Simulation summary

Calculations on HfSe3 in P21/m with r2SCAN+rVV10 with HSE06 band edges yield a p-type pinning energy E_pin(p) − E_VBM of -0.83 eV and a depth of the n-type pinning level below E_C of -0.83 eV.